Calculations on the Ti_W defect in cubic NbWMn4 in F-43m, No. 216 (1 out of 4) with r²SCAN (remark: doubtful) yield an average DOS within approximately ±0.4 eV of the Fermi level of 0.939 states/eV per atom, a spin polarisation in the vicinity of the Fermi level of 38.01 %, a total magnetic moment per cell of 24.55 Bohr magnetons and a largest local spin magnetic moment μ_spin of 1.887 Bohr magnetons. Calculations on the neutral Cd_Hg defect (next to 3 S and 1 Se) in monoclinic CdHgSSe in Cm, No. 8 (32-atom supercell, elemental reference states) with r²SCAN yield a defect formation enthalpy ΔH_f of -1.1 eV. With r2SCAN+rVV10, we obtain for monoclinic Pb4CdSeS2Te2 in C2/m, No. 12 (remark: doubtful: it includes the strain energy of another functional's geometry) a formation energy per atom of -0.6 eV per atom. Calculations on the Ta_V defect in α-TeVO4 (1 out of 8) with HSE06 yield a unit cell dimension a of 5.141 angstrom, a cell length b of 5.005 angstrom, a lattice parameter c of 12.69 angstrom, a mean distance between the dopant and its 6 nearest neighbours of 1.994 angstrom and a per-atom volume change ΔV/V_0 of 1.732 %. With HSE12s, we obtain for the neutral S_W defect (site 2 of 2) in trigonal Nb2W2S7Te in P3m1, No. 156 (36-atom supercell) (remark: doubtful: the cells may differ in a second way, such as a distortion that only some of them made, so their differences needn't come from the stated change) an average DOS within approximately ±0.4 eV of the Fermi level of 0.306 states/eV per atom. Calculations on tetragonal VFePtPd(100) in I-4m2, No. 119 (7.5 Å slab) with GGA-PBEsol (remark: doubtful) yield a workfunction of 4.6 eV. With GGA-PBEsol, we obtain for β-W-type Nb3In an average DOS within approximately ±0.4 eV of the Fermi level of 1.329 states/eV per atom. With HSE06, we obtain for InGa5Al4P6Sb4 in C2 a mixing energy relative to In3Al2P3Sb2 and Ga3Al2P3Sb2 in the Imm2 structure of 0.460 meV per atom. With r²SCAN, we obtain for the neutral v_As defect (site 2 of 2) in monoclinic ordered GaAs0.4Sb0.6 in Cm, No. 8 (30-atom supercell) a calculated energy gap between occupied and unoccupied states of 0.000 eV. With LDA, we obtain for Ti2Ni9Sb in P4/mmm an average DOS within approximately ±0.4 eV of the Fermi level of 0.492 states/eV per atom. With B3LYP, we obtain for tetragonal Ba3NiN2O in P4/mmm, No. 123 a calculated maximum bandgap in the neighbourhood of the Fermi energy of 1.823 eV, a calculated energy gap between occupied and unoccupied states of 1.823 eV and a largest local spin magnetic moment μ_spin of 1.111 Bohr magnetons. Calculations on the Pd_Au defect in orthorhombic AuAg2 in Immm, No. 71 (1 out of 9) with HSE06 (remark: doubtful) yield an average DOS within approximately ±0.4 eV of the Fermi level of 0.219 states/eV per atom.